DFT results

HSE06 on r²SCAN geometries run on amorphous In-Ga-Zn-O (In:Ga:Zn = 2:3:1), Ga atom (bonded to 4 O; 3.82 Å from the defect) at an O vacancy holding one H (charge -1; as H on metal; the missing O was bonded to 2 In and 1 Ga; nearest metals Ga at 1.8 Å, In at 2.2 Å, In at 2.2 Å, Ga at 3.4 Å and In at 3.5 Å) (remark: such values missed their lab check; a learned potential made the glass; it may ionize in a larger cell; metals trap two of the electrons, and in HSE06 such forms are almost never as stable as charge +1; includes a lasting rearrangement of the glass; the sign means little, as η is near 1) finished: quadrupole coupling C_Q of ⁷¹Ga = -15.2 MHz
ωB97X-D3(BJ) run on the transition state of the gas-phase ligand exchange IrCp(CO)2 + AlCl3 → IrCl(CO)2 + AlCpCl2, singlet path, step 2 of 2 finished: Ir-C distance (bond that the reaction breaks) = 2.70 Å, Ir-C Mayer bond order (bond that the reaction breaks) = 0.33, Al-Cl distance (bond that the reaction breaks) = 2.22 Å, Al-Cl Mayer bond order (bond that the reaction breaks) = 0.82, Ir-Cl distance (bond that the reaction forms) = 2.42 Å, Ir-Cl Mayer bond order (bond that the reaction forms) = 0.41
transition-state theory on r²SCAN+rVV10 run on a-Al2O3 with an OH site density of 7.2 sites/nm², reaction O-H* + SiMe3(OMe) → O-SiMe3* + MeOH (SiMe3(OMe) = methoxytrimethylsilane), 1.11 nm² slab cell, gas phase at 10 Pa (remark: not checked against measurements; one patch of a glass that a learned potential made; the slab has a lower form) finished: Arrhenius activation energy of desorption of the gaseous product (250 °C) = 0.66 eV, log10 of the prefactor of desorption of the gaseous product in s⁻¹ (250 °C) = 18.0, log10 of the rate constant of desorption of the gaseous product in s⁻¹ (250 °C) = 11.6
r²SCAN+rVV10 run on bare NiSi(010), in the setting Pnma, whose b is the shortest axis, F atom (bonded to Si of the surface; one of 3 alike) of reacted NF3 (split into N (on Ni and Si) and 3 × F (on Si)), coverage 0.89 per nm² (remark: the thin slab distorts; the surface is metastable, as it has a lower form; other products may be lower) finished: bond length F-Si (to the surface) = 1.60 Å, height above the adsorbate-free surface's top heavy atom = 1.6 Å
r²SCAN+rVV10 run on β-Si3N4(10-10) slab with 1.5 HF adsorbed per nm² of its initially bare face, simulation cell with a 1.32 nm² cross-section parallel to the surface (remark: a rebuilt layer, which a real surface needn't reach) finished: shift of the vacuum level from the unmodified surface (against the potential deep in the slab) = -0.33 eV
ωB97M-V//PBE0-D3(BJ) run on gas-phase reaction Si(nPr)F3 → SiHF3 + propene (remark: not checked against measurements) finished: reaction enthalpy at 298 K = 134.5 kJ/mol, Gibbs energy of reaction at 298 K and 1 bar = 86 kJ/mol, Gibbs energy of reaction at 500 K and 1 bar = 51 kJ/mol, Gibbs energy of reaction at 700 K and 1 bar = 17 kJ/mol
ωB97X-D3(BJ) run on the reactant complex of the gas-phase ligand exchange IrF6 + Al(CH3)3 → Ir(CH3)F5 + Al(CH3)2F, quartet finished: Al-F distance (bond that the reaction forms) = 1.78 Å, Al-F Mayer bond order (bond that the reaction forms) = 0.64
ωB97M-V//r²SCAN+rVV10 with a CCSD(T) cluster correction run on a-SiO2 with an OH site density of 4.1 sites/nm², reaction O-H* + Si2Cl6 → O-Si(SiCl3)Cl2* + HCl, cell footprint 1.45 nm² (remark: r2SCAN+rVV10 missed its lab check on barriers; one patch of a glass that a learned potential made; the saddle may be that of another motion; the slab has a lower form) finished: transition-state energy (relative to the separated reactants) = 0.14 eV
PBE0-D3(BJ)/SMD//B3LYP-D4 with no outer waters run on formation of [In(C4H5O4)(OH)(H2O)4]⁺ and H2O from [In(H2O)6]³⁺ and C4H4O4²⁻ in aqueous solution, ligand, in any protonation state: succinate (remark: the same calculation in ωB97M-V/SMD missed its lab check; the method's mean absolute error on like measurements is 8.8 log units) finished: log10 of the binding constant at 25 °C = 20.4
r²SCAN ΔSCF on r²SCAN+rVV10 geometries run on hydroxylated (-111) surface of monoclinic HfO2 with 2.3 terminal and 2.3 bridging OH groups per nm², surface O atom (bonded to H and 2 Hf, and to Hf of the adsorbate; 0.5 Å below the adsorbate-free surface's top heavy atom) beside reacted HfI4 (split into HfI3 (on Hf and O) and I (on Hf)), surface coverage 0.76 nm⁻² (remark: its lab check passed, but had no case like this; other products may be lower) finished: core-level O 1s binding energy (from the vacuum level of the adsorbate-free surface, calibrated to one measured line) = 537.44 eV, core-level O 1s binding-energy shift (relative to the substrate's own line) = 2.23 eV, initial-state part of the O 1s shift (relative to the substrate's own line) = 1.50 eV, final-state (screening) part of the O 1s shift (relative to the substrate's own line) = 0.73 eV
r²SCAN+rVV10 run on HfO2 in the antipolar orthorhombic Pbca structure with a non-compensated O vacancy content of 3.12% (per O site), in-plane lattice fixed to that of the (001)-oriented polar phase under 0% biaxial strain, own lowest-energy orientation, Hf32O62 supercell (remark: not checked against measurements) finished: shortest edge of the pseudocubic cell = 4.990 Å, middle edge of the pseudocubic cell = 5.015 Å, longest edge of the pseudocubic cell = 5.230 Å
r²SCAN+rVV10 run on clean tungsten (110) surface, reaction HfI4 → HfI3* + I* at a full inhibitor layer of trimethoxy(propyl)silane (bound by Si(nPr)(OMe)3 → SiC5H13O2* + CH2O* + ½ H2; 2.0 per nm²), cell footprint 1.48 nm² (remark: not checked against measurements; the inhibitors move aside, over an unknown barrier) finished: reaction energy (from the separated reactants to the adsorbed products) = -1.26 eV
r²SCAN+rVV10 run on CuCl2(001), reaction Cu* + 2 Cl* + Hhfac(g) → Cu vacancy + CuCl(hfac)(g) + HCl(g) at a top Cu atom (originally bonded to 4 Cl), 1.67 nm² cell (remark: this method missed its lab check on which materials etch; a lower magnetic state may exist) finished: overall reaction energy per atom removed = 3.17 eV
RPBE run on interstitial C segregated to the B20 CoSi(001)/TiN(111) interface with N termination of the TiN, areal solute density 1/1.15 nm⁻², commensurate 6:15 surface cells, θ = 0°, ε(TiN) = 1.5%, -2.4% (remark: not checked against measurements; an idealized interface, with no sites tried inside the TiN; the host has moments that may be an artifact; the interface was relaxed in a higher electronic state) finished: segregation energy from an interstitial site in bulk CoSi (negative if bound) (most stable site) = -3.39 eV
PBE0-D3(BJ) run on gaseous cyclo[C(CH2CH3)(SiH3)CHCHCHCH] finished: longest Si-H distance = 1.49 Å
LAK on r²SCAN geometries run on amorphous In-Ga-Zn-O (In:Ga:Zn = 4:2:3), Zn atom (bonded to 4 O; 3.23 Å from the defect) at an O vacancy holding one H (charge +1; as H on metal; the missing O was bonded to 1 In, 1 Ga and 1 Zn; nearest metals Ga at 1.8 Å, In at 2.1 Å, Zn at 2.4 Å, In at 3.2 Å and Zn at 3.3 Å) (remark: such values missed their lab check; a learned potential made the glass) finished: quadrupole coupling C_Q of ⁶⁷Zn = -21.8 MHz
harmonic transition-state theory on optB88-vdW//rev-vdW-DF2 run on MoF2(a) → MoF(a) + F(a) on the Mo(321) facet (remark: the same calculation in rev-vdW-DF2 missed its lab check on barriers) finished: log10 of the forward rate constant in s⁻¹ (200 °C) = 12.5, log10 of the forward rate constant in s⁻¹ (300 °C) = 12.5, log10 of the forward rate constant in s⁻¹ (400 °C) = 12.5, log10 of the backward rate constant in s⁻¹ (300 °C, per site at unit coverages) = 6.2
PBEsol run on HfN [#225], S randomly substituted for N, defect-to-lattice-site ratio 2.9:100, corresponding to 6% of the nitrogen positions finished: typical distance from S to the nearest S = 4.87 Å, typical distance from S to the nearest N = 3.16 Å, typical distance from S to the nearest Hf = 2.43 Å, typical distance from N to the nearest N = 3.15 Å, typical distance from N to the nearest Hf = 2.25 Å, typical distance from Hf to the nearest Hf = 3.09 Å
rev-vdW-DF2//r²SCAN+rVV10 run on benzotriazole adsorbed on hydroxylated anatase TiO2(001), with 4.7 terminal OH per nm², adsorbed as the whole molecule, 0.78 per square nanometre (remark: not checked against measurements; the real surface's reconstruction is left out) finished: adsorption energy (negative if bound) = -0.96 eV
r2SCAN run on amorphous In-Zn oxide (In:Zn = 1:5), O atom (bonded to 1 In and 3 Zn; 2.93 Å from the defect) at interstitial H (charge -1; as a hydroxyl; nearest metals Zn at 2.3 Å, Zn at 2.4 Å, Zn at 2.4 Å, Zn at 2.5 Å and In at 2.8 Å) (remark: not checked against measurements; a learned potential made the glass; it may ionize in a larger cell; metals trap two of the electrons, and in HSE06 such forms are almost never as stable as charge +1; without the cell's charged background, about 0.2 eV higher per unit of positive charge; with the core hole its sign may differ) finished: initial-state O 1s binding-energy shift (relative to its element's mean in the defect-free film) = -0.03 eV, initial-state O 1s binding-energy shift (relative to the same atom without the defect) = -0.23 eV
PBE0-D3(BJ)/SMD//B3LYP-D4 run on breaking of the silicon-silicon bond in Si(SiH3)2(OH)-SiH3 (a molecular model of silicon) by the F⁻ ion in water, no further explicit waters, etchant at 1 mol/L, associative path (remark: this method missed its lab check; with so few waters the separated reactants lie too high, so the etchant seems too reactive) finished: Gibbs energy of the reactant complex relative to the separated reactants (25 °C) = -42.8 kJ/mol, Gibbs energy of the first transition state relative to the separated reactants (Si-F forms, 25 °C) = -9.5 kJ/mol, Gibbs energy of the first intermediate relative to the separated reactants (adduct, 25 °C) = -41.2 kJ/mol, Gibbs energy of the second transition state relative to the separated reactants (Si-Si breaks, 25 °C) = -10.0 kJ/mol, Gibbs energy of the second intermediate relative to the separated reactants (with the bond broken and a new group on the center, 25 °C) = -21.3 kJ/mol, Gibbs energy of the third transition state relative to the separated reactants (H transfer, 25 °C) = -22.1 kJ/mol
r²SCAN+rVV10 run on 2H-WS2, indium atom occupying a tungsten lattice site (remark: this charge state isn't settled) finished: distance from the In atom to its nearest neighbour, S (charge -1) = 2.54 Å, displacement of the In atom from the lattice site (charge -1) = 0.04 Å
a collision-limit estimate on PBE0-D3(BJ) run on gas-phase reaction AlCl3(NHMe2) → AlCl3 + HNMe2 (remark: not checked against measurements) finished: log10 of an upper bound on the high-pressure rate constant in s⁻¹ (200 °C) = -1.4, log10 of an upper bound on the high-pressure rate constant in s⁻¹ (300 °C) = 2.0, log10 of an upper bound on the high-pressure rate constant in s⁻¹ (400 °C) = 4.5
r²SCAN on r²SCAN+rVV10 geometries run on Si(100)-(2×1) with two H atoms per dimer, one at each end, C atom (in C6H10; bonded to 2 H and 2 C; one of 2 alike) of reacted 3-hexyne (inserted into a surface Si-Si bond), surface coverage 0.85 nm⁻² (remark: other products may be lower) finished: Bader charge of C (ground state) = 0.05 e, Bader charge of C (with the core hole, counting its charge) = -1.08 e, adsorbate's gain of Bader electrons with the core hole (which overstates the charge transfer) = 0.25
rev-vdW-DF2 run on Ni substituting for one Ta atom at a depth of 1.3 Å in Al-terminated Al3Ta(110) (remark: this method missed its lab check on pure metals) finished: substitution energy (Ni taken from ferromagnetic solid Ni, Ta returned to solid Ta) = 0.96 eV, segregation energy (from the like site 4.0 Å deep, negative if this site is favored) = 0.15 eV
HSE06 on r²SCAN geometries run on non-crystalline InGaZnO4 formed by cooling at 3 kelvin per picosecond, O atom (bonded to 3 In and 1 Ga; 3.52 Å from the defect) at interstitial H (charge -1; as H on metal; nearest metals Ga at 1.6 Å, Zn at 2.0 Å, Zn at 2.4 Å, Ga at 3.1 Å and Zn at 3.1 Å) (remark: such values missed their lab check; a learned potential made the glass; usually not the lowest form at this charge) finished: quadrupole coupling C_Q of ¹⁷O = 3.23 MHz
PBEsol run on Co [#225], isolated 1.2 nm thick (111) slab, 6 monolayers finished: largest atomic magnetic moment = 1.70 μB, lowest atomic magnetic moment (negative if opposed to the largest) = 1.60 μB, net sum of the atomic magnetic moments (per 6-atom cell) = 9.84 μB
HSE06 run on rutile SnO2, titanium atom occupying a tin lattice site, charge +1, spin 1/2, about C2v symmetry, nucleus: Sn with 6 O at 2.05 to 2.09 Å, 4.83 Å from the atom with the most spin, mean of 4 alike finished: net spin on the atom (in its Voronoi cell) = 0.000 electrons
LDA run on α-PbO2-type TiO2 with 2 Ce substituted for Ti per 8 formula units, one quasi-random realization, no residual stress (remark: the same calculation in r2SCAN+rVV10 missed its lab check; the rutile cell is partly reconstructed; the α-PbO2-type cell is partly reconstructed; these methods wrongly put other TiO2 phases below rutile; the α-PbO2-type cell's phonons weren't tested) finished: energy relative to the rutile phase = -113.4 meV per formula unit
scalar-relativistic ωB97M-V run on an isolated pair of neutral Li and Zn atoms, lowest electronic state found, relative to the separate atoms (remark: not checked against measurements) finished: interaction energy (2.2 Å apart) = 0.276 eV, interaction energy (2.4 Å apart) = 0.020 eV, interaction energy (2.6 Å apart) = -0.093 eV
r²SCAN+rVV10//rev-vdW-DF2 run on process Ti(NH)Br2(a) → Ti(HBr)NBr(a) at the N/Ti-terminated TiN(100) surface (remark: this method puts whole depositions too far uphill) finished: reaction energy (each species adsorbed separately) = 3.01 eV
r²SCAN+rVV10 run on monoclinic (P21/c) ZrO2 with La on 6.25% of the cation sites, Ge on 3.12% of the cation sites and compensating vacancies on 1.56% of the O sites, stress-free, one quasi-random Zr29La2GeO63 cell finished: mean static permittivity (at fixed strain) = 20.6, lowest principal static permittivity (at fixed strain) = 17.0, middle principal static permittivity (at fixed strain) = 21.5, highest principal static permittivity (at fixed strain) = 23.3